## germanium (space group Fd-3m), interstitial Pd at the Lomer edge dislocation, Burgers vector 1/2⟨110⟩, line along ⟨110⟩, glide plane (001), core structure: 5/7 ring, one defect per 16.1 Å of line
dielectric-dependent r²SCAN hybrid on r²SCAN geometries results
remark: the same calculation in r2SCAN missed its lab check in Si; an electronic state is unsure; the crystal between the cell's cores is strongly sheared
binding energy to the dislocation (positive if they attract, charge 0): 1.07 eV

## CuAu-I ordered InGaAs2 (space group P-4m2), pair made of a sulfur-on-arsenic substitution and an indium monovacancy, an ordered alloy, in its lowest form at each charge
DD-r²SCAN results
remark: not checked against measurements
lowest principal value of the elastic dipole (positive if it expands the crystal) (charge -1, Fermi level at the valence band top): -18.6 eV
middle principal value of the elastic dipole (positive if it expands the crystal) (charge -1, Fermi level at the valence band top): -10.2 eV
highest principal value of the elastic dipole (positive if it expands the crystal) (charge -1, Fermi level at the valence band top): -5.1 eV

## clean W(110), band of the skeletal bend at C bonded to two C, N and two W (mixed with the skeletal bend at CH bonded to two C and two W; skeletal bend at CH bonded to two C and W; the highest in wavenumber of 3 such; one mode per cell) at the reacting site after the step aniline → NHPh* + H* (aniline dissociates at a bond to H), 1.1 nm² cell
r²SCAN+rVV10 results
remark: not checked against measurements; the product may have lower forms
infrared intensity (per cell, field normal to the surface): 0.2 km/mol

## α-quartz silicon(IV) oxide, pair made of a phosphorus-on-silicon substitution and a tin-on-silicon substitution, charge 0, spin 1/2, about C1 symmetry, nucleus: O with 1 Si at 1.59 Å and 1 Sn at 1.96 Å, 1.96 Å from the atom with the most spin
HSE06 results
isotropic ¹⁷O hyperfine coupling a: -58.4 MHz
axial ¹⁷O hyperfine coupling b (A∥ = a + 2b): -8.71 MHz
quadrupole coupling eQVzz/h of ¹⁷O: -4.94 MHz
field-gradient asymmetry η: 0.54
net spin on the atom (in its Voronoi cell): 0.054 electrons
net s spin on the atom (in its PAW sphere): 0.007 electrons

## GaN(10-10) with NH2 singly capping each uppermost Ga and H singly capping each uppermost N, at an adsorbed HF loading of 2.0 per nm², reaction HF(g) → HF(surface, split or whole), 0.99 nm² cell
HSE06//r²SCAN+rVV10 results
remark: not checked against measurements
mean reaction energy (from zero up to this coverage): -1.28 eV
mean reaction energy (from 1.0 per nm² up to this coverage): -1.35 eV

## wurtzite ZnO(0001) fluorinated with 5.6 bridging F nm⁻², etch step *ZnF2 + HCl(g) → *ZnF2-Cl + H (on 1 F), where Cl is shared with Zn (HCl splitting its H-Cl bond), 1.08 nm² cell
r²SCAN+rVV10 results
remark: other bonds change too; the polar slab has an unscreened field; the product isn't quite the equation's
zero-point correction to the reaction energy (from the separated reactants to the product): 0.11 eV

## amorphous Ga-Zn mixed oxide with a molar Ga-to-Zn ratio of 2:1, O atom (neighbours Ga at 1.83 Å (which has 5 O), Ga at 1.88 Å (5 O), Zn at 1.91 Å (4 O)), defect-free, quenched sample 7, 1 eV broadening, energy scale calibrated to ZnO's measured peak
LAK with a full core hole on r²SCAN geometries results
remark: not checked against measurements; a learned potential made the glass
peak cross-section of the O K-edge absorption (1st of 2 peaks): 1.24 Mb
peak cross-section of the O K-edge absorption (2nd of 2 peaks): 0.57 Mb

## carbon (space group Fd-3m), O on C's site at the 30° Shockley partial, Burgers vector 1/6⟨112⟩, line along ⟨110⟩, glide plane (111), core structure: glide set, with its core atoms paired along the line, one defect per 10.1 Å of line
HSE06 on r²SCAN geometries results
remark: the same calculation in r2SCAN missed its lab check in Si
binding energy to the dislocation (positive if they attract, Fermi level 0.07 eV above the valence band): 2.82 eV
binding energy to the dislocation (positive if they attract, Fermi level 5.13 eV above the valence band): 4.08 eV

## NO adsorbed on the (0001) surface of ruthenium precovered with 1.3 cod per nm², 1.59 nm² cell, cod: 1,5-cyclooctadiene
optB88-vdW//rev-vdW-DF2 results
remark: the same calculation in rev-vdW-DF2 missed its lab check on clean surfaces; the clean surface's cell may differ in width
change in adsorption energy from the clean surface (positive if weaker): -0.16 eV

## Ba-doped antipolar orthorhombic Pbca Hf0.5Zr0.5O2 with 6.25% Ba on the cation sites and 3.12% charge-compensating O vacancies on the O sites, clamped to the polar phase's (111) plane at 0% biaxial strain, in its own lowest orientation, one quasi-random Hf15Zr15Ba2O62 cell
HSE06 on r²SCAN+rVV10 geometries results
remark: not checked against measurements
theoretical band gap (counting any defect levels): 5.49 eV

## Si(110) slab with H atoms on the remaining surface sites, band of the bend of SiH bonded to three Si (4 modes per cell) at the reacting site before the step SiH3* → SiH* + H2(g) (at two bonded surface atoms (Ge-SiH3 and Ge-H)), 1.3 nm² cell
r²SCAN+rVV10 results
remark: not checked against measurements
infrared intensity (per cell, field normal to the surface): 2.0 km/mol

## monoclinic zirconium(IV) oxide (space group P2_1/c), germanium-on-zirconium substitution, neutral
r²SCAN + T-matrix results
remark: not checked against measurements; the host's anharmonic force constants fit less well than usual
lowest resonant phonon-scattering frequency (sharp or broad, from the scattering phase shifts): 8.2 THz